Computed values

At the r2SCAN on HSE06 geometries level, N on O's site next to interstitial H in hexagonal La2O3 (P-3m1) (charge -1, spin 1/2, on the O site with 6 La at a mean 2.73 Å, about C3v symmetry, nucleus: La with 7 O at 2.30 to 2.78 Å, 4.6 Å from the atom with the most spin, mean of 3 alike) (remark: hardly checked against measurements for such a metal; this charge is never the stable one; the orbital term is left out, and may be large; the isotropic part lacks core polarization) shows a ¹³⁹La isotropic hyperfine coupling constant of 16.2 MHz and an anisotropic ¹³⁹La hyperfine coupling constant b (A∥ = a + 2b) of -0.34 MHz.